Simulation summary

Compound; Symmetry; Case; Theory; Result
wurtzite gallium mononitride; P6₃mc; -2.4% uniaxial strain parallel to [11̄00]; PET-OMat-S (machine-learned potential); "ΔE vs. the undeformed cell 6.344 meV atom⁻¹; stress along the uniaxial loading direction (positive for tension) -7.055 GPa"
Ba2BiTaO6; C2/m; -1% uniaxial strain along [001]; PET-OMat-S (machine-learned potential); "ΔE vs. the undeformed cell 0.797 meV atom⁻¹; stress along the uniaxial loading direction (positive for tension) -1.553 GPa"
Cs2ZrBr5I; I4mm; +1.6% biaxial strain in the (100) plane, other dimensions held; SevenNet-l3i5 (machine-learned potential); "ΔE vs. the undeformed cell 1.251 meV atom⁻¹; average in-plane stress (tensile positive) 0.290 GPa"
YGaF₆; Fm3̄m; biaxial ε∥ = +1%, (001) plane; DFT (r2SCAN); "ΔE vs. the undeformed cell 2.662 meV atom⁻¹; average in-plane stress (tensile positive) 2.490 GPa"
Li₆S₂Se; I4/mmm; biaxial ε∥ = +0.75%, (001) plane; PET-OMAD-S+D3(BJ) (machine-learned potential); "ΔE vs. the undeformed cell 0.492 meV atom⁻¹; average in-plane stress (tensile positive) 0.691 GPa"
PbSnSe2; P4/mmm; -0.8% biaxial strain in the (001) plane; r²SCAN+SOC; "ΔE vs. the undeformed cell 1.716 meV atom⁻¹; average in-plane stress (tensile positive) -1.205 GPa"
Sb2S2Te; R-3m; +1.5% biaxial strain in the (0001) plane; rev-vdW-DF2; "ΔE vs. the undeformed cell 2.923 meV atom⁻¹; average in-plane stress (tensile positive) 1.223 GPa"
β-divanadium pentoxide; -; biaxial ε∥ = +1.2%, (001) plane; PET-OMAD-S+D3(BJ) (machine-learned potential); "ΔE vs. the undeformed cell 2.553 meV atom⁻¹; average in-plane stress (tensile positive) 3.054 GPa"